DFT results

Task: estimate the DFT (PBEsol) result for Mg$_{4}$LaZn in No. 51.
Answer: D(E) averaged from about 0.4 eV below to about 0.4 eV above E$_{F}$ 0.558 states/eV per atom

In the lab, MnAu2Al (L2_1, Fm-3m) shows a saturation moment per atom of 1.05 μB.
Q: What does HISS give for MnAu$_{2}$Al in No. 47?
A: The net spin moment is 0.00 μ_B/atom.

Task: estimate the DFT (r2SCAN) result for Mg$_{2}$NiAl in No. 194 (-1.5% uniaxial strain along [1-100]).
Answer: unit cell dimension a 4.203 Å, cell parameter along the c axis 8.552 Å, calculated density 3.373 g/cm³, mean nearest-neighbour distance 2.606 Å, shortest Ni nearest-neighbour distance 2.415 Å and longest Ni–X distance (X = first-shell neighbor) 2.452 Å

Q: What does DFT (r2SCAN) give for Pt$_{3}$Cu$_{4}$ in No. 160 (+3% biaxial strain in the (10-10) plane, other dimensions held)?
A: The D(E) averaged from about 0.2 eV below to about 0.2 eV above E$_{F}$ is 0.492 states/eV per atom, the strain energy is 30.77 meV atom⁻¹ and the half-trace of the in-plane stress tensor (compression negative) is 11.52 GPa.